Calculated properties

transition state of the gas-phase reaction CoCp2 + Si(OH)3(Si(OH)3) → Co(Si(OH)3)Cp + Si(OH)3(cyclo[CHCHCHCHCH]), doublet path, step 1 of 2; second reactant: a molecular model of an oxygen vacancy, which is an Si-Si bond; surface modeled: silica by ωB97X-D3(BJ) (remark: another of the model's groups binds in the highest saddle, which may lie too low) -> absolute frequency of the imaginary mode 163 1/cm, Co–Si bond length (additional bond between the reactants) 2.63 Å, Mayer bond order of the additional Co–Si bond between the two reactants 0.34, Co–O bond length (additional bond between the reactants) 2.20 Å, Mayer bond order of the additional Co–O bond between the two reactants 0.29, net Hirshfeld charge on the first reactant moiety -0.05 e
transition state of the gas-phase addition MoO2Br2 + SiCl(CH3)3 → MoO(Si(CH3)3(O))Br2Cl, singlet pathway by ωB97X-D3(BJ) -> absolute frequency of the imaginary mode 191 1/cm, net Hirshfeld charge on the first reactant moiety -0.07 e
transition state of the gas-phase reaction Ru(C2H5)Cp(CO)2 + SiCl(OSiH3)3 → Ru(C2H5)Cl(CO)2 + Si(OSiH3)3(cyclo[CHCHCHCHCH]), singlet path; second reactant: a molecular model of a chloride; surface modeled: silica by ωB97X-D3(BJ) -> absolute frequency of the imaginary mode 66 1/cm, net Hirshfeld charge on the first reactant moiety 0.52 e
transition state of the gas-phase ligand exchange TaH3Cp2 + AlCl3 → TaH3CpCl + AlCpCl2, spin multiplicity 1, reaction step 2/2 by ωB97X-D3(BJ) -> absolute frequency of the imaginary mode 72 1/cm, net Hirshfeld charge on the first reactant moiety 0.19 e